| crystal | symmetry | system | method | remark | result |
|---|---|---|---|---|---|
| AgCrSeTe | Cm | - | rSCAN | - | net magnetic moment μ 0.75 μ_B/atom |
| Mg3FeSi2O8 | Pmc21 | - | GGA-PBEsol | - | calculated energy gap 0.22 eV |
| ScAl3O6 | R3 | - | SevenNet-l3i5 (machine-learned potential) | - | bulk modulus B0 209 GPa |
| WMo2 | P-3m1 | (10-10) slab, d_slab = 11.5 Å | r²SCAN | - | mean density of states in a window of roughly ±0.2 eV centred on EF 0.625 states/eV per atom |
| IrCuGe2 | Pnnm | (010) surface, 13.1 Å film | optB88-vdW | doubtful: it includes the strain energy of another functional's geometry | surface formation energy 1.29 J m-2 |
| GaAlAsSb | Cm | (010) slab, d_slab = 6.3 Å | GGA-PBE | - | calculated energy gap 0.66 eV |
| ReRu3 | P63/mmc | (0001) slab, d_slab = 4.3 Å | GGA-PBE | - | work function 4.92 eV |
| TiCo2Hg | Fm-3m | (110) slab, d_slab = 6.4 Å | LDA | - | mean density of states in a window of roughly ±0.2 eV centred on EF 0.831 states/eV per atom |
| WVS2Se2 | P3m1 | - | LDA | - | mean density of states in a window of roughly ±0.4 eV centred on EF 0.353 states/eV per atom; DOS spin polarization near EF -10.26 %; largest local spin magnetic moment μ_spin 0.770 μ_B |
| NaLiH2 | P4/mmm | - | PET-OMat-S (machine-learned potential) | - | volume per atom 11.3 A^3/atom |
| TiVO4 | Cmmm | - | AM05 | - | mean density of states in a window of roughly ±0.2 eV centred on EF 0.495 states/eV per atom; DOS spin polarization near EF 98.74 %; largest local spin magnetic moment μ_spin 0.935 μ_B |
| CuAu-ordered InGaP2 | P-4m2 | - | MACE-MPA-0 (machine-learned potential) | - | Hill-averaged shear modulus GH 36.21 GPa; Young's modulus (Voigt–Reuss–Hill average) 93.48 GPa; highest Gamma-point phonon wavenumber of the calculated cell 330.2 1/cm; mixing enthalpy with respect to F-43m InP and F-43m GaP 21.60 meV atom⁻¹; Poisson's ratio (Hill) 0.291; polycrystalline longitudinal elastic wave velocity vl 5.341 km s⁻¹ |